Simulation summary

substitutional Ta on the Ru site at the Σ3 (112)[11̄0] symmetric tilt grain boundary of CsCl-type RuAl, one solute per 0.87 nm² of boundary area / DFT (r2SCAN) (remark: not checked against measurements; the host has moments that may be an artifact) / Rice-Wang change in the work of separation per solute atom (negative if embrittling) (solute at its most stable site on either fracture surface) -0.99 eV / change in the work of separation per area (solute at its most stable site on either fracture surface) -0.18 J/m² / free-surface segregation energy from a substitutional site in bulk RuAl (negative if bound) (solute at its most stable site on either fracture surface) -1.70 eV
a-InGaZnO (In:Ga:Zn = 1:1:2), Ga atom (neighbours O at 1.83, 1.85, 1.85 and 1.90 Å; nearest metal Ga at 3.02 Å), defect-free quenched configuration #5 / LAK ΔSCF on r2SCAN geometries (remark: not checked against measurements; a learned potential made the glass) / core-level Ga 2p binding-energy shift (relative to its element's mean in the defect-free film) 0.22 eV
gaseous AlMe(NEtMe), name: (ethylmethylamido)(methyl)aluminium / binary-encounter-Bethe (BEB) theory on Hartree-Fock orbitals with an ωB97M-V threshold (remark: not checked against measurements) / total electron-impact ionization cross section at 50 eV 16.0 Å² / total electron-impact ionization cross section at 70 eV 16.7 Å² / total electron-impact ionization cross section at 100 eV 16.0 Å² / total electron-impact ionization cross section at 200 eV 12.5 Å² / total electron-impact ionization cross section at 500 eV 7.19 Å² / total electron-impact ionization cross section at 1000 eV 4.33 Å²
fluorinated β-Ga₂O₃ (010) surface with an F coverage of 11.6 nm⁻², reaction Ga* + 3 F* + 3 Hacac(g) → Ga vacancy + Ga(acac)3(g) + 3 HF(g) at a top Ga atom (originally bonded to 3 F and 2 O), surface unit cell of 1.37 nm² / rev-vdW-DF2//r2SCAN+rVV10 (remark: r2SCAN+rVV10 missed its lab check on which materials etch; the surface is metastable, as it has a lower form) / overall reaction energy per atom removed 3.08 eV
cyclo[CCH₂CH(O)CHCHCH] surface species on molybdenum (110) / rev-vdW-DF2 / net Bader charge on the adsorbate -1.81 e / work function change on adsorption (one adsorbate per 1.12 nm²) -0.77 eV / highest harmonic wavenumber of the adsorbate 3039 cm-1
AlMe2Cl adsorbed on AlN(0001), with three F for every four top Al atoms, coverage 1.00 per nm², intact / HSE06-D3//r2SCAN+rVV10 (remark: not checked against measurements; the slab has an unscreened polarization field; counts from the monomer, though the vapour can be largely dimers; at best metastable, as a reacted form is lower in r2SCAN+rVV10; a bond of the surface opens) / adsorption energy (negative if bound) -3.51 eV
HEtCp molecule adsorbed on the (0001) surface of ruthenium, EtCpH: 1-ethylcyclopentadiene / rev-vdW-DF2 / zero-point energy change on adsorption -0.05 eV / net Bader charge on the adsorbate -0.35 e / work function change on adsorption (one adsorbate per 1.02 nm²) -1.16 eV / highest harmonic wavenumber of the adsorbate 3070 cm-1
gas-phase dissociative ionization e⁻ + BMe2I → BMe2⁺ + I + 2 e⁻ / B2GP-PLYP-D3(BJ)//ωB97X-D3(BJ) (remark: not checked against measurements) / thermochemical threshold energy at 0 K 9.65 eV